As1 Bi1 Te1 (space group Pnma) by PET-MAD-S 1.6 (machine-learned potential) -> energy of formation -0.07 eV/atom
Cs2 Hg2 Te3 (space group C2/m) by r²SCAN+D3(BJ) (remark: doubtful: it includes the strain energy of another functional's geometry) -> energy of formation -0.67 eV/atom
Al7 Ba2 In1 Ir2 (space group P2/m) by r2SCAN meta-GGA -> energy of formation -0.53 eV/atom
As2 Ni4 Sb2 Zr3 (space group I-42m) by MACE-MPA-0 (machine-learned potential) -> energy of formation -0.62 eV/atom
Au2 Cu1 Ge4 (space group R-3m) by r2SCAN meta-GGA -> energy of formation 0.16 eV/atom
Si2 Sn1 (space group P6/mmm) by PET-OMat-S (machine-learned potential) (remark: doubtful: it relaxed to a cell whose proportions differ from the given one's by over 8%) -> energy of formation 0.41 eV/atom
Ni8AuPdSn2 (space group P3m1) by GGA-PBEsol -> energy of formation -0.07 eV/atom
Au2 La3 (space group I4/mmm) by OFR2 -> energy of formation -0.64 eV/atom
magnesium orthosilicate (Mg2SiO4) (space group Cmc2_1) by GGA-PBEsol -> energy of formation -2.77 eV/atom; vs observed: Mg2SiO4 (forsterite, Pnma): formation enthalpy = -2176.9 kJ/mol (298 K)
Pt5 Ru3 (space group Cmmm) by SCAN (remark: doubtful: it includes the strain energy of another functional's geometry) -> energy of formation 0.02 eV/atom
Cu1 Nb1 Rh2 Ti1 (space group Ama2) by GGA-PBEsol -> energy of formation -0.29 eV/atom
Al1 Cu2 Sc2 (space group P4/mbm) by GGA-PBEsol -> energy of formation -0.37 eV/atom